First-principles data

Formula & System & Functional & Remark & Result \\
\hline
Al-terminated NiAl(100) slab with one Hf atom substituted for Al in its uppermost atomic plane & - & RPBE on rescaled rev-vdW-DF2 geometries & the same calculation in rev-vdW-DF2 missed its lab check on pure metals; the clean slab may be magnetic & substitutional formation energy E$_{form}$ (Hf supplied by solid hafnium, Al removed to solid aluminum) 0.16 eV \\
RuAl(110) slab with one Sc atom substituted at the Ru site 4.2 Å below its Al/Ru-terminated surface & - & r2SCAN+rVV10 on rescaled rev-vdW-DF2 geometries & the same calculation in rev-vdW-DF2 missed its lab check on pure metals; the slab may have a lower magnetic state & substitutional formation energy E$_{form}$ (Sc supplied by solid scandium, Ru removed to solid ruthenium) 0.37 eV \\
Nb on Zr's site in amorphous ZrB2 & mean over sites & DFT (r2SCAN) & not checked against measurements; a learned potential made the glass & substitutional energy with respect to bulk niobium and bulk zirconium 0.45 eV \\
substitutional Ti on one Si site 0.4 Å below the Si-terminated ZrSi$_{2}$(021) surface & axes c < a < b, Ti relaxes off the site & r2SCAN+rVV10 on rescaled rev-vdW-DF2 geometries & the same calculation in rev-vdW-DF2 missed its lab check on pure metals & substitutional formation energy E$_{form}$ (Ti supplied by solid titanium, Si removed to solid silicon) 1.40 eV; solute segregation energy (zero at the corresponding site 5.3 Å deep, negative where this site is more stable) -0.55 eV \\
Ti at an Ta site in a-Ni$_{50}$Ta$_{50}$ & mean over sites & RPBE on r2SCAN geometries & not checked against measurements; a learned potential made the glass; only 2 sites gave a value & substitutional energy with respect to bulk titanium and bulk tantalum -0.34 eV \\
Rh substituting for one Mo atom at a depth of 4.1 Å in Si-terminated Mo$_{3}$Si(110) & - & BEEF-vdW on rescaled rev-vdW-DF2 geometries & the same calculation in rev-vdW-DF2 missed its lab check on pure metals & substitutional formation energy E$_{form}$ (Rh supplied by solid rhodium, Mo removed to solid molybdenum) 0.58 eV \\
Nb in place of one Cu atom 2.1 Å below the Cu(111) surface & - & RPBE on rescaled rev-vdW-DF2 geometries & the same calculation in rev-vdW-DF2 missed its lab check on pure metals & substitutional formation energy E$_{form}$ (Nb supplied by solid niobium, Cu removed to solid copper) 1.22 eV; solute segregation energy (zero at the corresponding site 4.1 Å deep, negative where this site is more stable) 0.04 eV \\
B at an Zr site in a-Ru$_{50}$Zr$_{50}$ & mean over sites & DFT (r2SCAN) & not checked against measurements; a learned potential made the glass; only 1 site gave a value & substitutional energy with respect to bulk boron and bulk zirconium 1.85 eV \\
TiSi(210) slab with one Hf atom substituted at the Ti site 3.1 Å below its Si/Ti-terminated surface & axes b < c < a & RPBE on rescaled rev-vdW-DF2 geometries & the same calculation in rev-vdW-DF2 missed its lab check on pure metals & substitutional formation energy E$_{form}$ (Hf supplied by solid hafnium, Ti removed to solid titanium) 0.00 eV; solute segregation energy (zero at the corresponding site 5.1 Å deep, negative where this site is more stable) -0.09 eV \\
CoAl(110) slab with one Zr atom substituted at the Co site 4.1 Å below its Al/Co-terminated surface & - & RPBE on rescaled rev-vdW-DF2 geometries & the same calculation in rev-vdW-DF2 missed its lab check on pure metals & reaction energy for substituting Zr for Co, consuming solid Zr and forming ferromagnetic solid Co 2.57 eV \\
substitutional Sc at a site 4.6 Å below the Mo(100) surface & - & rev-vdW-DF2 & this method missed its lab check on pure metals & substitutional formation energy E$_{form}$ (Sc supplied by solid scandium, Mo removed to solid molybdenum) 0.33 eV \\
Nb in place of one Rh atom in the top plane of the Rh(100) surface & - & rev-vdW-DF2 & this method missed its lab check on pure metals & substitutional formation energy E$_{form}$ (Nb supplied by solid niobium, Rh removed to solid rhodium) -1.41 eV; solute segregation energy (zero at the corresponding site 3.7 Å deep, negative where this site is more stable) 0.25 eV \\
Si/Ti-terminated C54-TiSi$_{2}$(131) with one Si atom 4.6 Å below the surface replaced by Ni & axes a < b < c & rev-vdW-DF2 & this method missed its lab check on pure metals & substitutional incorporation energy of Ni from its ferromagnetic elemental solid, with the displaced Si placed in solid Si 1.13 eV \\
Mg in place of one Ta atom 3.7 Å below the N-terminated ε-TaN(10-11) surface & - & rev-vdW-DF2 & this method missed its lab check on pure metals & substitutional formation energy E$_{form}$ (Mg supplied by solid magnesium, Ta removed to solid tantalum) 1.28 eV \\
one W atom in Ru(10$\bar{1}$1) (substitutional site, top surface layer) & - & RPBE on rescaled rev-vdW-DF2 geometries & the same calculation in rev-vdW-DF2 missed its lab check on pure metals & substitutional formation energy E$_{form}$ (W supplied by solid tungsten, Ru removed to solid ruthenium) 0.09 eV; solute segregation energy (zero at the corresponding site 4.4 Å deep, negative where this site is more stable) 0.35 eV \\
one Si_N substitutional defect at 4.3 Å depth under the TiN(100) surface & - & RPBE on rescaled rev-vdW-DF2 geometries & the same calculation in rev-vdW-DF2 missed its lab check on pure metals; run without spin, though it may be magnetic & substitutional formation energy of Si on the N site relative to bulk Si and NH$_{3}$(g) − 3/2 H$_{2}$ 5.22 eV \\
Si-terminated TaSi$_{2}$(10$\bar{1}$2) slab with one Sc atom substituted for Si in its uppermost atomic plane & - & rev-vdW-DF2 & this method missed its lab check on pure metals & substitutional formation energy E$_{form}$ (Sc supplied by solid scandium, Si removed to solid silicon) 0.44 eV; solute segregation energy (zero at the corresponding site 4.2 Å deep, negative where this site is more stable) -0.81 eV \\
NiSi(010) slab with one Pd atom substituted at the Si site 1.6 Å below its Ni/Si-terminated surface & axes b < a < c & RPBE on rescaled rev-vdW-DF2 geometries & the same calculation in rev-vdW-DF2 missed its lab check on pure metals; a host atom moved far off its site & substitutional formation energy E$_{form}$ (Pd supplied by solid palladium, Si removed to solid silicon) 0.58 eV; solute segregation energy (zero at the corresponding site 5.0 Å deep, negative where this site is more stable) -0.78 eV \\
one Sc atom in W(100) (substitutional site, top surface layer) & - & rev-vdW-DF2 & this method missed its lab check on pure metals & substitutional formation energy E$_{form}$ (Sc supplied by solid scandium, W removed to solid tungsten) -2.10 eV; solute segregation energy (zero at the corresponding site 4.6 Å deep, negative where this site is more stable) -2.71 eV \\
Nb in place of one Si atom 2.1 Å below the Ru/Si-terminated CsCl-type RuSi(110) surface & - & r2SCAN+rVV10 on rescaled rev-vdW-DF2 geometries & the same calculation in rev-vdW-DF2 missed its lab check on pure metals & substitutional formation energy E$_{form}$ (Nb supplied by solid niobium, Si removed to solid silicon) 0.20 eV; solute segregation energy (zero at the corresponding site 4.2 Å deep, negative where this site is more stable) -0.37 eV \\
Ni in place of one Ti atom in the top plane of the Ti(0001) surface & - & rev-vdW-DF2 & this method missed its lab check on pure metals; magnetic, but relaxed without spin & substitutional incorporation energy of Ni from its ferromagnetic elemental solid, with the displaced Ti placed in solid Ti -0.62 eV; solute segregation energy (zero at the corresponding site 4.5 Å deep, negative where this site is more stable) -0.35 eV \\
CoSi$_{2}$(110) slab with one Nb atom substituted at the Si site 3.8 Å below its Co/Si-terminated surface & - & rev-vdW-DF2 & this method missed its lab check on pure metals & substitutional formation energy E$_{form}$ (Nb supplied by solid niobium, Si removed to solid silicon) 0.45 eV \\
Mg at an Ru site in a-Ru$_{46}$W$_{28}$N$_{26}$ & mean over sites & DFT (r2SCAN) & not checked against measurements; a learned potential made the glass; the glass settled further at some sites; only 2 sites gave a value & substitutional energy with respect to bulk magnesium and bulk ruthenium -0.21 eV \\
Li at an Ti site in a-TiB$_{2}$ & mean over sites & DFT (r2SCAN) & not checked against measurements; a learned potential made the glass & substitutional energy with respect to bulk lithium and bulk titanium 1.89 eV \\
Au at an Zr site in a-Zr$_{41}$Si$_{11}$N$_{48}$ & mean over sites & DFT (r2SCAN) & not checked against measurements; a learned potential made the glass & substitutional energy with respect to bulk gold and bulk zirconium 3.72 eV \\
K at an Ta site in a-Ta$_{50}$N$_{32}$O$_{18}$ & mean over sites & DFT (r2SCAN) & not checked against measurements; a learned potential made the glass & substitutional energy with respect to bulk potassium and bulk tantalum 3.10 eV \\
substitutional Sc at a site 3.9 Å below the Pd(100) surface & - & rev-vdW-DF2 & this method missed its lab check on pure metals & substitutional formation energy E$_{form}$ (Sc supplied by solid scandium, Pd removed to solid palladium) -3.76 eV \\
Mg at an Mo site in a-Mo$_{2}$C & mean over sites & RPBE on r2SCAN geometries & not checked against measurements; a learned potential made the glass & substitutional energy with respect to bulk magnesium and bulk molybdenum 0.74 eV \\
Zr in place of one Si atom in the top plane of the Si/Ti-terminated Ti5Si3(0001) surface & - & r2SCAN+rVV10 on rescaled rev-vdW-DF2 geometries & the same calculation in rev-vdW-DF2 missed its lab check on pure metals; the slab may have a lower magnetic state & substitutional formation energy E$_{form}$ (Zr supplied by solid zirconium, Si removed to solid silicon) 2.75 eV; solute segregation energy (zero at the corresponding site 5.1 Å deep, negative where this site is more stable) -1.43 eV \\
Li at an Ta site in a-Ta$_{40}$W$_{35}$Si$_{25}$ & mean over sites & DFT (r2SCAN) & not checked against measurements; a learned potential made the glass; only 2 sites gave a value & substitutional energy with respect to bulk lithium and bulk tantalum 1.01 eV \\
IrAl(110) slab with one Nb atom substituted at the Ir site 4.4 Å below its Al/Ir-terminated surface & - & BEEF-vdW on rescaled rev-vdW-DF2 geometries & the same calculation in rev-vdW-DF2 missed its lab check on pure metals & substitutional formation energy E$_{form}$ (Nb supplied by solid niobium, Ir removed to solid iridium) 2.64 eV \\
Be on Ir's site in amorphous Ir45Ta55 & mean over sites & PBEsol on r2SCAN geometries & not checked against measurements; a learned potential made the glass; only 2 sites gave a value & substitutional energy with respect to bulk beryllium and bulk iridium 0.71 eV \\